Calculated properties

Within r2SCAN meta-GGA, MnFe5RhPt (P4mm) is found to have a computed band gap Eg of 0.00 eV.